HSE06 gives a stack of SiO2 on the polar faces of 4H-SiC (interface 1, the Si face, (0001), of 4H-SiC against SiO2) (remark: one small model of the interface; this method missed its lab check) a valence band offset (VBM of 4H-SiC less that of amorphous SiO2) of 2.19 eV and a conduction band offset (CBM of amorphous SiO2 less that of 4H-SiC) of 2.15 eV. optB86b-vdW gives monolayer H-MoTe2 on a polar monolayer of CuInP2S6 (√3×√3 on 1×1 cells, rotated by 30°, the polar layer strained to fit, the polar layer's dipole away from H-MoTe2, which lies on its side without the Cu) (remark: not checked against measurements) a valence band offset (H-MoTe2's edge minus the polar layer's) of 1.257 eV, a valence band edge of H-MoTe2 relative to the vacuum below the polar layer of -4.704 eV, a conduction band offset (H-MoTe2's edge minus the polar layer's) of 0.739 eV and a conduction band edge of H-MoTe2 relative to the vacuum below the polar layer of -3.539 eV. TASK predicts that the HfO2/Si(001) system (interface 2, the lower (001) face of Si against HfO2) (remark: one small model of the interface; the same calculation in HSE06 missed its lab check) has a ΔEV = EV(Si) − EV(a-HfO2) of 2.61 eV and a CB offset for electrons in silicon at the barrier of amorphous HfO2, EC(a-HfO2) − EC(Si) of 1.70 eV. r2SCAN predicts that a thin-film stack with amorphous HfO2 over amorphous In2O3 (the stack's interface 1) (remark: one small model of the interface; the same calculation in HSE06 missed its lab check) has a VBO, E_VBM(a-In2O3) − E_VBM(a-HfO2) of 0.30 eV and a conduction band offset (CBO) of amorphous HfO2 relative to amorphous In2O3, positive if the HfO2 CBM is higher of 3.02 eV. HSE06 on r²SCAN+rVV10 geometries predicts that monolayer WS2 on a polar monolayer of CuBiP2S6 (2×2 on 1×1 cells, the polar layer strained to fit, the polar layer's dipole towards WS2, which lies on its side with the Cu) (remark: not checked against measurements) has an energy of the WS2 valence-band top with respect to the polar layer's valence-band top of 0.546 eV, an EV − E_vac for WS2 (E_vac taken beneath the polar layer) of -6.341 eV and an E_CBM(WS2) − E_vac(below the polar layer) of -4.073 eV. TASK predicts that a stack of GeO2 on Ge(001) (model 2) (the stack's interface 1) (remark: one small model of the interface; the same calculation in HSE06 missed its lab check) has a ΔEV = EV(Ge) − EV(a-GeO2) of 2.81 eV and a CB offset for electrons in germanium at the barrier of amorphous GeO2, EC(a-GeO2) − EC(Ge) of 1.70 eV. HSE06 predicts that a thin-film stack with amorphous Y2O3 over amorphous SiO2 (the stack's interface 2) (remark: one small model of the interface; this method missed its lab check) has a VBO, E_VBM(a-Y2O3) − E_VBM(a-SiO2) of 1.88 eV and a conduction band offset (CBO) of amorphous SiO2 relative to amorphous Y2O3, positive if the SiO2 CBM is higher of 0.43 eV. rev-vdW-DF2 gives the ML WSe2/ML Ga2Se3 vdW heterostructure (Ga2Se3 in the polar α-In2Se3 phase) ((2×2)/(√3×√3)R30° supercell, polar layer strained to match, polarization pointing away from WSe2 on its octahedral side) (remark: not checked against measurements) an energy of the WSe2 valence-band top with respect to the polar layer's valence-band top of 0.756 eV, an EV − E_vac for WSe2 (E_vac taken beneath the polar layer) of -4.359 eV, an E_CBM(WSe2) − E_CBM(polar layer) of 1.341 eV and an E_CBM(WSe2) − E_vac(below the polar layer) of -2.727 eV. HSE06 gives a Si(110) substrate with a SiO2 interfacial layer (IL) under HfO2 (interface 3, the second interface of SiO2 with HfO2) (remark: one small model of the interface; this method missed its lab check) a VBO, E_VBM(a-SiO2) − E_VBM(a-HfO2) of -0.66 eV and a conduction band offset (CBO) of amorphous HfO2 relative to amorphous SiO2, positive if the HfO2 CBM is higher of -1.26 eV. HISS predicts that a stack of SiO2 on Si(001) under 1.5% biaxial tension (the stack's interface 1) (remark: one small model of the interface; the same calculation in HSE06 missed its lab check) has a ΔEV = EV(Si) − EV(a-SiO2) of 4.03 eV and a CB offset for electrons in silicon at the barrier of amorphous SiO2, EC(a-SiO2) − EC(Si) of 3.37 eV. HSE06+D3(BJ) gives a stack of h-BN on monolayer MoS2 (the stack's interface 2) (remark: this method missed its lab check) a valence band offset (VBM of monolayer MoS2 less that of h-BN) of 0.40 eV and a conduction band offset (CBM of h-BN less that of monolayer MoS2) of 3.01 eV. optB86b-vdW predicts that a heterostructure of monolayer GaS on polar monolayer CuInP2S6 (polar layer strained into a √3×√3 on 1×1 coincidence cell at 30° rotation, its side without copper facing GaS and its dipole pointing the opposite way) (remark: not checked against measurements) has an energy of the GaS valence-band top with respect to the polar layer's valence-band top of 0.158 eV, an EV − E_vac for GaS (E_vac taken beneath the polar layer) of -5.915 eV, an E_CBM(GaS) − E_CBM(polar layer) of 1.136 eV and an E_CBM(GaS) − E_vac(below the polar layer) of -3.474 eV. TASK predicts that a stack of SiO2 on relaxed Si0.75Ge0.25(001) (the stack's interface 1) (remark: one small model of the interface; the alloy is an ordered stand-in; the same calculation in HSE06 missed its lab check) has a ΔEV = EV(Si0.75Ge0.25) − EV(a-SiO2) of 3.94 eV and a height of the amorphous SiO2 conduction band edge above that of Si0.75Ge0.25 of 3.62 eV. HSE06 gives a thin-film stack with amorphous Al2O3 over amorphous Si3N4 (the stack's interface 1) (remark: one small model of the interface; this method missed its lab check) a VBO, E_VBM(a-Si3N4) − E_VBM(a-Al2O3) of 2.63 eV and a conduction band offset (CBO) of amorphous Al2O3 relative to amorphous Si3N4, positive if the Al2O3 CBM is higher of -1.64 eV. TASK predicts that a stack of amorphous Al2O3 on monolayer MoS2 (the stack's interface 2) (remark: one small model of the interface; the same calculation in HSE06 missed its lab check) has a valence band offset (VBM of monolayer MoS2 less that of amorphous Al2O3) of 0.59 eV and a conduction band offset (CBM of amorphous Al2O3 less that of monolayer MoS2) of 3.77 eV. r2SCAN predicts that a stack of Al2O3 on In0.5Ga0.5As(110) (interface 2, the lower (110) face of In0.5Ga0.5As against Al2O3) (remark: one small model of the interface; the alloy is an ordered stand-in; the same calculation in HSE06 missed its lab check) has a ΔEV = EV(In0.5Ga0.5As) − EV(a-Al2O3) of 2.63 eV and a height of the amorphous Al2O3 conduction band edge above that of In0.5Ga0.5As of 1.56 eV. optB86b-vdW gives the ML SnS2/ML Ga2S3 vdW heterostructure (Ga2S3 in the polar α-In2Se3 phase) (1×1 top layer, 1×1 polar bottom layer strained to fit, its intrinsic dipole pointing to SnS2 above its fourfold side) (remark: not checked against measurements) an energy of the SnS2 valence-band top with respect to the polar layer's valence-band top of -1.177 eV, an EV − E_vac for SnS2 (E_vac taken beneath the polar layer) of -8.199 eV, an E_CBM(SnS2) − E_CBM(polar layer) of -1.430 eV and an E_CBM(SnS2) − E_vac(below the polar layer) of -6.666 eV. TASK predicts that coherent In0.5Al0.5As/In0.5Ga0.5As(001) heterostructure with no strain relaxation in In0.5Al0.5As (the stack's interface 2) (remark: the alloy is an ordered stand-in; the same calculation in HSE06 missed its lab check) has a valence band offset (VBM of In0.5Ga0.5As less that of In0.5Al0.5As) of 0.26 eV. r2SCAN gives a stack of HfO2/SiO2 on Si0.75Ge0.25(001) strained to Si (interface 2, the first interface of SiO2 with HfO2) (remark: one small model of the interface; the alloy is an ordered stand-in; the same calculation in HSE06 missed its lab check) a VBO, E_VBM(a-SiO2) − E_VBM(a-HfO2) of -0.23 eV and a conduction band offset (CBO) of amorphous HfO2 relative to amorphous SiO2, positive if the HfO2 CBM is higher of -1.69 eV. optB86b-vdW predicts that the ML MoSe2/ML Ga2Se3 vdW heterostructure (Ga2Se3 in the polar α-In2Se3 phase) ((2×2)/(√3×√3)R30° supercell, polar layer strained to match, polarization pointing away from MoSe2 on its octahedral side) (remark: not checked against measurements) has an energy of the MoSe2 valence-band top with respect to the polar layer's valence-band top of 0.609 eV, an EV − E_vac for MoSe2 (E_vac taken beneath the polar layer) of -4.443 eV, an E_CBM(MoSe2) − E_CBM(polar layer) of 1.071 eV and an E_CBM(MoSe2) − E_vac(below the polar layer) of -2.903 eV. HSE06 gives a stack of pseudomorphic GaP on Si(001) (the stack's interface 1) (remark: this method missed its lab check) a valence band offset (VBM of Si less that of GaP) of 0.76 eV. r2SCAN gives a stack of HfO2/SiO2 on Si0.5Ge0.5(001) strained to Si (interface 4, the lower (001) face of Si0.5Ge0.5 against SiO2) (remark: one small model of the interface; the alloy is an ordered stand-in; the same calculation in HSE06 missed its lab check) a ΔEV = EV(Si0.5Ge0.5) − EV(a-SiO2) of 3.66 eV and a height of the amorphous SiO2 conduction band edge above that of Si0.5Ge0.5 of 2.28 eV. TASK gives a Si(001) substrate with a SiO2 interfacial layer (IL) under Hf0.5Zr0.5O2 (interface 3, the second interface of SiO2 with Hf0.5Zr0.5O2) (remark: one small model of the interface; the same calculation in HSE06 missed its lab check) a VBO, E_VBM(a-SiO2) − E_VBM(a-Hf0.5Zr0.5O2) of -0.58 eV and a conduction band offset (CBO) of amorphous Hf0.5Zr0.5O2 relative to amorphous SiO2, positive if the Hf0.5Zr0.5O2 CBM is higher of -2.92 eV. TASK predicts that a stack of Si3N4 on the polar faces of GaN (interface 1, between Ga-face (0001) GaN and Si3N4) (remark: one small model of the interface; the same calculation in HSE06 missed its lab check) has a ΔEV = EV(GaN) − EV(a-Si3N4) of -0.61 eV and a height of the amorphous Si3N4 conduction band edge above that of GaN of 2.01 eV. r2SCAN gives a Si(001) substrate with a SiO2 interfacial layer (IL) under Al2O3 (interface 4, the lower (001) face of Si against SiO2) (remark: one small model of the interface; the same calculation in HSE06 missed its lab check) a ΔEV = EV(Si) − EV(a-SiO2) of 3.06 eV and a CB offset for electrons in silicon at the barrier of amorphous SiO2, EC(a-SiO2) − EC(Si) of 2.55 eV. rev-vdW-DF2 predicts that monolayer MoS2 on a polar monolayer of α-In2Se3-type Ga2S3 (2×2 on √3×√3 cells, rotated by 30°, the polar layer strained to fit, the polar layer's dipole away from MoS2, which lies on its sixfold side) (remark: not checked against measurements) has an energy of the MoS2 valence-band top with respect to the polar layer's valence-band top of 0.879 eV and an EV − E_vac for MoS2 (E_vac taken beneath the polar layer) of -4.773 eV. HSE06 on r²SCAN+rVV10 geometries predicts that monolayer WS2 on a polar monolayer of α-In2Se3-type Al2Se3 (2×2 on √3×√3 cells, rotated by 30°, the polar layer strained to fit, the polar layer's dipole towards WS2, which lies on its fourfold side) (remark: not checked against measurements) has an energy of the WS2 valence-band top with respect to the polar layer's valence-band top of -1.125 eV, an EV − E_vac for WS2 (E_vac taken beneath the polar layer) of -8.021 eV, an E_CBM(WS2) − E_CBM(polar layer) of -1.097 eV and an E_CBM(WS2) − E_vac(below the polar layer) of -5.770 eV. HSE06 gives coherent AlAs/GaAs(001) heterostructure with no strain relaxation in AlAs (the stack's interface 2) (remark: this method missed its lab check) a valence band offset (VBM of GaAs less that of AlAs) of 0.52 eV. rev-vdW-DF2 with spin-orbit coupling gives monolayer MoSe2 on a polar monolayer of α-In2Se3-type In2S3 (2×2 on √3×√3 cells, rotated by 30°, the polar layer strained to fit, the polar layer's dipole towards MoSe2, which lies on its fourfold side) (remark: not checked against measurements) an energy of the MoSe2 valence-band top with respect to the polar layer's valence-band top of 0.141 eV, an EV − E_vac for MoSe2 (E_vac taken beneath the polar layer) of -6.908 eV, an E_CBM(MoSe2) − E_CBM(polar layer) of 0.295 eV and an E_CBM(MoSe2) − E_vac(below the polar layer) of -5.488 eV. rev-vdW-DF2 with spin-orbit coupling predicts that monolayer GaSe-type AlS on a polar monolayer of CuInP2S6 (√3×√3 on 1×1 cells, rotated by 30°, the polar layer strained to fit, the polar layer's dipole away from GaSe-type AlS, which lies on its side without the Cu) (remark: not checked against measurements) has a valence band offset (GaSe-type AlS's edge minus the polar layer's) of 0.106 eV, a valence band edge of GaSe-type AlS relative to the vacuum below the polar layer of -5.943 eV, a conduction band offset (GaSe-type AlS's edge minus the polar layer's) of 0.700 eV and a conduction band edge of GaSe-type AlS relative to the vacuum below the polar layer of -3.867 eV. HISS predicts that a stack of amorphous HfO2 on amorphous SiO2 (model 2) (the stack's interface 1) (remark: one small model of the interface; the same calculation in HSE06 missed its lab check) has a VBO, E_VBM(a-HfO2) − E_VBM(a-SiO2) of 1.03 eV and a conduction band offset (CBO) of amorphous SiO2 relative to amorphous HfO2, positive if the SiO2 CBM is higher of 1.16 eV. HSE06 predicts that a stack of pseudomorphic Si0.75Ge0.25 on Si(001) (the stack's interface 1) (remark: this method missed its lab check) has a valence band offset (VBM of Si0.75Ge0.25 less that of Si) of 0.26 eV.